## HBr adsorbate on Si(111) with a complete Si–OH termination layer, coverage 0.87 per nm², reacted: split into Br (unbound) and H (on O), 1 Br-H bond opened
RPBE-D3//r2SCAN+rVV10 results
remark: not checked against measurements; an idealized termination; other products may be lower
adsorption energy of the reacted state relative to the gas-phase molecule (negative if exothermic): -0.46 eV

## HfO₂ (amorphous) contacted on both sides by Ti₃AlC(001), O atom (bonded to 3 Hf at 1.99 to 2.04 Å; 2.5 Å from the defect's centre; 4.7 Å into the amorphous HfO2 from the electrode's outer plane) at an O vacancy (3.8 Å into the amorphous HfO2 from the electrode's outer plane) in a stack
DFT-r2SCAN results
remark: one small model of the interface; the stack's own moments are left out
Bader charge on O in the ground state: -1.33 e
change in the atom's electron count on creating its core hole, for bands within about 1 eV of the Fermi level: 0.00

## •N≡Si2Ga dangling bond with an added F, near the interface of Si₃N₄ on polar-face Al₀.₂₅Ga₀.₇₅N, 1.3 Å deep in a-Si₃N₄ beyond interface no. 1 (metal-polar Al₀.₂₅Ga₀.₇₅N(0001))
DFT-HSE06 results
remark: one site in one model; the passivant doesn't stay bonded at the defect; the defect moves or rebonds away from this site
total spin magnetisation in charge state -2: 0.00 Bohr magnetons
shortest interatomic distance from the F atom to a bonded neighbour, Al, charge state -2: 1.929 angstrom
q_IAO(F), charge state -2: -0.52 e

## Mg/Ta-substituted BaZrO₃ in the perovskite structure (1 Zr-site Mg and 2 Zr-site Ta per 8 f.u.), lowest in energy of the arrangements tried, relaxed to σij = 0, P4/m space group
DFT-PBEsol results
remark: not checked against measurements
lowest zone-center optical phonon frequency of the 40-atom cell without LO-TO splitting: 46 cm⁻¹
maximum optical phonon frequency at Γ (40-atom cell, LO–TO splitting neglected): 810 cm⁻¹

## RuAl/Hf₀.₅Zr₀.₅O₂/RuAl capacitor (polar Pca2_1 (001) film, (110) electrodes, short-circuited), 8 cation planes thick, ordered alloy, CsCl-type RuAl strained to fit the film, abrupt single-domain model, polarization counted from cubic fluorite, with 1 O removed for each outermost cation at its top interface, polarized away from the top interface
RPBE on r2SCAN+rVV10 geometries results
remark: not checked against measurements
change in conduction band offset at the top electrode relative to the stoichiometric interface: -0.13 eV

## gaseous Cu(NH3), name: amminecopper
ωB97M-V//ωB97X-D3(BJ) results
remark: not checked against measurements
electron affinity (adiabatic, anion in loosely held pieces): 0.81 eV
vertical detachment energy of the anion (weakly bound fragments): 1.33 eV

## CH₂ adsorbed on Mo(110) with a precoverage of 3.6 PF₃ nm⁻², 1.12 nm² of surface per periodic cell
rev-vdW-DF2 results
remark: this method missed its lab check on clean surfaces
ΔEf [CH₄(g)/H₂(g) reference]: 0.15 eV
ΔE_ads relative to the clean surface (positive = weaker adsorption): -0.09 eV

## RuF₅* + AlCl₂* → RuF₄* + AlCl₂F* on RuAl(110) (Al/Ru termination)
rev-vdW-DF2 results
remark: this method missed its lab check
ETS − EIS, with the reactants adsorbed separately as the initial state: 0.35 eV